## FeCo4Ni3 (Pmm2)
SevenNet-0 (machine-learned potential) results
remark: without LO-TO splitting
highest optical phonon frequency at Γ: 274 cm⁻¹

## SnGeO4 (Cmmm), +1.2% biaxial strain in the (100) plane
PBEsol results
directional harmonic mean hole mass ⟨1/mh*⟩⁻¹: 1.398 m_e
strain energy: 4.523 meV atom⁻¹
mean in-plane stress (negative in compression): 5.708 GPa